Computed values

Crystal  Symmetry  Method  Remark  Formation enthalpy [eV atom⁻¹]
Mg6S5Te  R3, no. 146  DFT (PBEsol)  -  -1.30
GaAlBi2  Ama2, no. 40  MACE-MPA-0 (machine-learned potential)  -  0.04
Mg3Y2Co2  C2/m, no. 12  DFT (PBEsol)  -  -0.11
Ga7N2P3As2  R3m  DFT (PBEsol)  -  -0.21
PdPtFeTe6  P312  MACE-MPA-0 (machine-learned potential)  -  -0.30
CsScMnI6  P312, no. 149  HSE06 hybrid DFT  -  -1.42
Fe2Pt3Ni7  C2/m, no. 12  DFT (PBEsol)  -  -0.12
Co3Ni3Al5Ge  Cmm2  DFT (PBEsol)  -  -0.57
PbGe2Br6  C2/m, no. 12  DFT (PBEsol)  doubtful: it relaxed to a cell whose proportions differ from the given one's by over 8%  -0.77
KBe2BO3F2  R32  SevenNet-l3i5 (machine-learned potential)  -  -2.87
RePt2SSe5  P3m1, no. 156  BEEF-vdW  doubtful: it relaxed to a cell whose proportions differ from the given one's by over 8%  -0.19
AgCoF4  Cmmm, no. 65  DFT (PBEsol)  -  -1.47